First-principles data

According to DFT-r2SCAN, Al2PtPdLa2 (Pmc2_1, orthorhombic) has a field gradient Vzz (Pt) of 39.1 ×10²¹ V/m² and a field gradient's asymmetry (Pt) of 0.12.
At the DFT-r2SCAN level, RbAuI4O12 (C2, monoclinic) shows a field gradient Vzz (Au) of 13.4 ×10²¹ V/m² and a field gradient's asymmetry (Au) of 0.18.
According to r²SCAN+rVV10, AuHgTlTe2 (P2/c, monoclinic) has a field gradient Vzz (Au) of -45.3 ×10²¹ V/m², a field gradient's asymmetry (Au) of 0.15, a quadrupole coupling size (Au) of 599 MHz and a highest NQR line (Au) of 301 MHz.
At the DFT-r2SCAN level, In4AuPdNa2 (Amm2, orthorhombic) shows a field gradient Vzz (Au) of 20.0 ×10²¹ V/m² and a field gradient's asymmetry (Au) of 0.14.
According to r²SCAN+U+rVV10, IrNiKBr6 (P312, trigonal) has a field gradient Vzz (Ir) of 2.11 ×10²¹ V/m², a field gradient's asymmetry (Ir) of 0.00, a quadrupole coupling size (Ir) of 41.6 MHz and a highest NQR line (Ir) of 20.8 MHz.
At the DFT-r2SCAN level, Pt2Ca2Si (C2/c, monoclinic) shows a field gradient Vzz (Pt) of 37.9 ×10²¹ V/m² and a field gradient's asymmetry (Pt) of 0.66.
At the DFT-r2SCAN level, Zr3HfC2 (P-3m1, trigonal) shows a field gradient Vzz (Hf) of 1.76 ×10²¹ V/m², a quadrupole coupling size (Hf) of 144 MHz, a highest NQR line (Hf) of 30.8 MHz, a field gradient Vzz (Zr) of 1.48 ×10²¹ V/m², a field gradient's asymmetry (Zr) of 0.65 and a quadrupole coupling size (Zr) of 6.31 MHz.
At the DFT-r2SCAN level, Au2V3 (I4/mmm, tetragonal) shows a field gradient Vzz (Au) of -11.7 ×10²¹ V/m², a field gradient's asymmetry (Au) of 0.01, a quadrupole coupling size (Au) of 155 MHz and a highest NQR line (Au) of 77.4 MHz.
At the r²SCAN+rVV10 level, NpNCl (R-3m) shows a field gradient Vzz (N) of -0.52 ×10²¹ V/m², a field gradient's asymmetry (N) of 0.00, a quadrupole coupling size (N) of 0.255 MHz, a highest NQR line (N) of 0.191 MHz, a field gradient Vzz (Cl) of 0.75 ×10²¹ V/m² and a field gradient's asymmetry (Cl) of 0.00.
According to r²SCAN+rVV10, Au4KCsP2 (I-4m2, tetragonal) has a field gradient Vzz (Au) of -57.6 ×10²¹ V/m², a field gradient's asymmetry (Au) of 0.53, a quadrupole coupling size (Au) of 761 MHz and a highest NQR line (Au) of 398 MHz.
At the DFT-r2SCAN level, Ir2RhCoLa8 (P2/m, monoclinic) shows a field gradient Vzz (Ir) of -18.2 ×10²¹ V/m², a field gradient's asymmetry (Ir) of 0.60, a quadrupole coupling size (Ir) of 360 MHz and a highest NQR line (Ir) of 191 MHz.
At the r²SCAN+U level, K2Cu2IrO6 (R-3m) shows a field gradient Vzz (Ir) of -19.2 ×10²¹ V/m², a field gradient's asymmetry (Ir) of 0.00, a quadrupole coupling size (Ir) of 378 MHz and a highest NQR line (Ir) of 189 MHz.
At the DFT-r2SCAN level, SnAuLa4 (P2_1/m, monoclinic) shows a field gradient Vzz (Au) of 36.1 ×10²¹ V/m², a field gradient's asymmetry (Au) of 0.28, a quadrupole coupling size (Au) of 477 MHz, a highest NQR line (Au) of 242 MHz and a field gradient's asymmetry (Sn) of 0.38.
At the DFT-r2SCAN level, PtFe2Mo (I-4m2, tetragonal) shows a field gradient Vzz (Mo) of 0.95 ×10²¹ V/m², a quadrupole coupling size (Mo) of 0.506 MHz, a highest NQR line (Mo) of 0.152 MHz, a field gradient Vzz (Pt) of -7.18 ×10²¹ V/m² and a field gradient's asymmetry (Pt) of 0.00.
According to r²SCAN+rVV10, HgAg2GeTe3S (Cm, monoclinic) has a field gradient Vzz (Hg) of 37.7 ×10²¹ V/m², a field gradient's asymmetry (Hg) of 0.01, a quadrupole coupling size (Hg) of 353 MHz and a highest NQR line (Hg) of 176 MHz.
According to DFT-r2SCAN, Zn3Au2Rh2 (R-3m, rhombohedral) has a field gradient Vzz (Au) of 0.84 ×10²¹ V/m², a field gradient's asymmetry (Au) of 0.00, a quadrupole coupling size (Au) of 11.1 MHz and a highest NQR line (Au) of 5.55 MHz.
According to DFT-r2SCAN, Ti4AuN2S (P-6m2, hexagonal) has a field gradient Vzz (Au) of -36.6 ×10²¹ V/m², a field gradient's asymmetry (Au) of 0.00, a quadrupole coupling size (Au) of 484 MHz and a highest NQR line (Au) of 242 MHz.
According to DFT-r2SCAN, CaMg2Ir (Pnma) has a field gradient Vzz (Ir) of 10.4 ×10²¹ V/m², a field gradient's asymmetry (Ir) of 0.33, a quadrupole coupling size (Ir) of 205 MHz and a highest NQR line (Ir) of 105 MHz.
At the DFT-r2SCAN level, CaMgPt2Ga2 (P-3m1) shows a field gradient Vzz (Pt) of 16.0 ×10²¹ V/m² and a field gradient's asymmetry (Pt) of 0.00.
According to DFT-r2SCAN, Au2Cu5Pd2 (C2/m, monoclinic) has a field gradient Vzz (Au) of 4.33 ×10²¹ V/m² and a field gradient's asymmetry (Au) of 0.88.
According to DFT-r2SCAN, BaHgSn (P63/mmc) has a field gradient Vzz (Hg) of 43.7 ×10²¹ V/m² and a field gradient's asymmetry (Hg) of 0.00.
According to DFT-r2SCAN, Al3Pd2IrSc3 (P-62m, hexagonal) has a field gradient Vzz (Ir) of -21.7 ×10²¹ V/m² and a field gradient's asymmetry (Ir) of 0.00.
According to DFT-r2SCAN, AuAgMg2 (P4/mmm, tetragonal) has a field gradient Vzz (Ag) of -0.19 ×10²¹ V/m².
At the DFT-r2SCAN level, Ga2Au2SrBa (P-3m1, trigonal) shows a field gradient Vzz (Au) of 31.5 ×10²¹ V/m², a field gradient's asymmetry (Au) of 0.00, a quadrupole coupling size (Au) of 416 MHz and a highest NQR line (Au) of 208 MHz.
At the DFT-r2SCAN level, Pt2HfScSr (I-4m2, tetragonal) shows a field gradient Vzz (Pt) of -22.6 ×10²¹ V/m² and a field gradient's asymmetry (Pt) of 0.24.
According to DFT-r2SCAN, IrCaSr2O6 (I4/m, tetragonal) has a field gradient Vzz (Ir) of 3.50 ×10²¹ V/m², a field gradient's asymmetry (Ir) of 0.00, a quadrupole coupling size (Ir) of 69.1 MHz and a highest NQR line (Ir) of 34.5 MHz.
At the DFT-r2SCAN level, IrFe3Hf4 (Pmmm, orthorhombic) shows a field gradient Vzz (Ir) of 16.4 ×10²¹ V/m², a field gradient's asymmetry (Ir) of 0.37, a quadrupole coupling size (Ir) of 324 MHz and a highest NQR line (Ir) of 166 MHz.
At the DFT-r2SCAN level, SnAuCu3 (P2_13, cubic) shows a field gradient Vzz (Au) of -1.64 ×10²¹ V/m² and a field gradient's asymmetry (Au) of 0.00.
At the DFT-r2SCAN level, La3Au2 (I4/mmm) shows a field gradient Vzz (Au) of -5.09 ×10²¹ V/m², a field gradient's asymmetry (Au) of 0.00, a quadrupole coupling size (Au) of 67.3 MHz and a highest NQR line (Au) of 33.7 MHz.
At the DFT-r2SCAN level, IrScYO6 (P-31c, trigonal) shows a field gradient Vzz (Ir) of 0.81 ×10²¹ V/m², a field gradient's asymmetry (Ir) of 0.36, a quadrupole coupling size (Ir) of 16.1 MHz and a highest NQR line (Ir) of 8.21 MHz.
According to DFT-r2SCAN, InIrRhNb (I-4m2, tetragonal) has a field gradient Vzz (Ir) of -6.13 ×10²¹ V/m², a field gradient's asymmetry (Ir) of 0.00, a quadrupole coupling size (Ir) of 121 MHz and a highest NQR line (Ir) of 60.4 MHz.
At the r²SCAN+rVV10 level, BiSnSr4O (Cmcm, orthorhombic) shows a field gradient Vzz (O) of 3.76 ×10²¹ V/m², a field gradient's asymmetry (O) of 0.00, a quadrupole coupling size (O) of 2.32 MHz and a highest NQR line (O) of 0.697 MHz.